Relaxed structures from a DFT study of the reaction Sr-O + HF → Sr-F + H-O of one molecule with one Sr-O bond in amorphous SrTiO3

They can include metastable forms, forms that only their symmetry keeps from distorting, and reference structures, such as a clean host or a free molecule. Many lattices were held, and may come from another functional. Learned potentials proposed many of the starting structures, and made any amorphous part.

A cell of the film with the gas or its products, at a minimum along the reaction's path (1 F, 1 H, 63 O, 21 Sr and 21 Ti atoms), relaxed in r2SCAN+rVV10:
107
Lattice="11.2745 0.0599 0.3633 0.0563 11.0389 -0.1256 0.3775 -0.1313 12.0262" pbc="T T T"
Ti 0.39 0.622 0.157
Sr 3.23 2.155 0.248
O 2.089 10.973 0.475
O 0.612 2.52 0.639
O 2.425 8.233 0.556
Sr 8.672 10.205 0.592
O 4.976 9.736 0.671
O 7.061 1.063 0.89
O 5.351 3.61 0.986
O 5.812 6.435 1.104
Sr 3.316 5.926 1.333
Ti 6.095 8.329 1.312
O 0.667 5.261 1.441
Ti 3.248 9.517 1.433
O 8.119 4.921 1.493
Ti 9.843 5.63 1.71
Sr 9.014 2.469 1.844
Sr 0.241 8.736 1.769
O 10.523 0.218 2.011
O 2.702 3.52 2.332
Ti 0.909 3.555 2.314
Ti 6.411 5.071 2.311
O 7.226 9.123 2.465
O 4.287 1.393 2.56
O 4.198 8.266 2.68
O 9.957 7.035 2.806
O 2.167 9.813 2.906
O 10.117 4.335 3.13
Sr 6.411 0.356 3.203
Ti 4.644 3.061 3.175
O 6.562 3.234 3.193
O 4.696 5.071 3.2
O 0.316 1.983 3.274
O 7.036 6.111 3.694
O 1.136 7.347 3.755
Ti 10.356 0.342 3.971
O 8.716 1.044 4.007
Ti 2.797 8.251 4.087
O 10.323 9.619 4.121
Ti 11.141 6.006 4.154
O 0.876 4.427 4.251
Sr 2.777 0.648 4.601
Sr 8.329 8.17 4.569
Ti 5.384 6.43 4.754
O 3.539 6.801 4.931
O 4.354 2.688 4.954
Sr 8.034 4.197 5.08
O 5.384 0.205 5.324
O 10.009 6.372 5.44
Ti 11.433 2.657 5.465
O 2.679 9.382 5.45
O 11.054 0.735 5.723
O 6.104 7.811 5.691
Sr 2.974 4.577 5.898
O 5.485 5.173 5.934
O 1.685 2.513 5.962
O 10.014 3.26 6.35
Ti 5.322 1.646 6.373
O 7.002 2.492 6.408
Sr 11.5 8.922 6.42
O 9.024 9.325 6.896
Sr 8.804 0.899 6.985
Sr 4.81 9.571 6.971
O 1.089 6.681 7.075
O 3.681 0.928 7.293
O 7.789 4.873 7.508
Sr 10.251 5.349 7.655
Sr 5.87 6.517 7.933
O 6.103 0.582 8.004
O 5.083 3.012 8.001
Ti 6.933 3.464 8.139
Sr 1.564 1.667 8.181
F 1.135 4.088 8.297
O 3.591 5.239 8.35
O 3.533 7.992 8.332
Ti 2.355 6.669 8.36
Ti 8.444 8.745 8.499
O 0.428 9.505 8.538
O 6.672 8.715 8.632
Ti 4.621 1.123 8.989
O 10.415 1.159 8.966
O 8.094 2.312 8.983
O 9.003 7.078 8.963
H 11.215 3.807 9.348
Ti 4.296 4.078 9.608
O 4.257 10.607 9.602
O 3.31 2.436 9.733
O 6.127 4.599 9.665
O 9.062 9.866 9.92
Ti 10.866 10.732 9.944
O 10.44 3.853 9.987
O 1.582 6.776 9.982
Ti 9.444 2.301 10.229
Sr 2.476 9.234 10.287
O 1.156 0.531 10.352
Sr 10.707 7.708 10.491
Sr 6.432 10.198 10.564
O 5.683 1.632 10.741
Sr 1.178 4.569 11.001
O 3.613 4.566 11.211
Sr 7.838 5.711 11.206
O 8.274 3.17 11.468
O 10 1.102 11.562
O 11.308 9.707 11.727
O 7.55 8.235 11.886
Ti 6.738 2.344 12.02
O 10.364 5.948 11.995

A cell of the film after the reaction (1 F, 1 H, 63 O, 21 Sr and 21 Ti atoms), relaxed in r2SCAN+rVV10:
107
Lattice="11.2745 0.0599 0.3633 0.0563 11.0389 -0.1256 0.3775 -0.1313 12.0262" pbc="T T T"
Ti 0.384 0.619 0.137
Sr 3.253 2.128 0.288
O 2.08 10.965 0.472
O 0.646 2.497 0.604
O 2.437 8.243 0.565
Sr 8.655 10.216 0.598
O 4.984 9.761 0.688
O 7.047 1.067 0.91
O 5.382 3.632 0.991
O 5.791 6.451 1.145
O 0.668 5.222 1.338
Ti 6.082 8.345 1.348
Sr 3.298 5.94 1.354
Ti 3.252 9.537 1.435
O 8.107 4.929 1.508
Ti 9.868 5.565 1.641
Sr 0.258 8.773 1.77
Sr 8.99 2.453 1.855
O 10.52 0.223 2.005
O 2.702 3.526 2.326
Ti 0.914 3.551 2.271
Ti 6.4 5.062 2.332
O 7.219 9.137 2.493
O 4.276 1.403 2.587
O 9.983 7.015 2.679
O 4.209 8.286 2.687
O 2.178 9.83 2.915
O 10.117 4.342 3.079
Sr 6.389 0.363 3.237
O 0.292 2 3.238
Ti 4.629 3.066 3.224
O 6.55 3.234 3.226
O 4.688 5.069 3.22
O 7.035 6.114 3.709
O 1.144 7.338 3.71
Ti 10.354 0.339 3.962
O 8.71 1.033 4.015
Ti 11.134 6.011 4.115
Ti 2.796 8.256 4.084
O 10.324 9.614 4.117
O 0.868 4.439 4.206
Sr 8.332 8.168 4.57
Sr 2.758 0.647 4.657
Ti 5.389 6.44 4.764
O 3.545 6.807 4.923
O 4.333 2.697 4.989
Sr 8.02 4.207 5.11
O 5.319 0.202 5.351
Ti 11.429 2.675 5.43
O 10.02 6.364 5.413
O 2.662 9.369 5.458
O 11.071 0.748 5.694
O 6.107 7.821 5.702
Sr 2.972 4.604 5.93
O 5.501 5.178 5.94
O 1.662 2.555 5.958
O 10.013 3.253 6.332
Ti 5.308 1.626 6.426
O 6.989 2.466 6.418
Sr 11.501 8.89 6.442
O 9.022 9.338 6.9
Sr 8.829 0.895 6.969
O 1.138 6.687 7.02
Sr 4.773 9.555 6.996
O 3.591 0.96 7.345
O 7.824 4.834 7.524
Sr 10.347 5.276 7.72
Sr 5.923 6.508 7.93
O 6.019 0.572 8.013
O 5.082 3.007 8.035
Sr 1.472 1.879 8.231
Ti 6.947 3.439 8.154
F 1.29 4.298 8.293
O 3.483 7.991 8.346
O 3.698 5.292 8.387
Ti 2.341 6.634 8.363
Ti 8.46 8.744 8.508
O 6.684 8.711 8.643
O 0.363 9.423 8.558
Ti 4.524 1.131 9.011
O 10.408 1.141 8.964
O 8.085 2.264 8.988
O 9.03 7.076 8.951
Ti 4.353 4.1 9.626
O 6.183 4.588 9.67
O 4.227 10.615 9.653
O 3.273 2.491 9.781
O 9.04 9.867 9.942
Ti 10.861 10.704 9.935
O 10.406 3.867 10.037
O 1.542 6.758 9.978
Ti 9.44 2.288 10.233
O 1.147 0.504 10.325
Sr 2.45 9.207 10.281
Sr 10.668 7.669 10.56
Sr 6.421 10.212 10.556
O 5.66 1.649 10.75
H 10.193 4.556 10.765
Sr 1.316 4.46 10.869
O 3.701 4.618 11.228
Sr 7.702 5.729 11.255
O 8.27 3.161 11.473
O 10.002 1.102 11.57
O 11.295 9.691 11.734
O 10.299 5.664 11.822
O 7.55 8.227 11.918
Ti 6.733 2.344 12.022
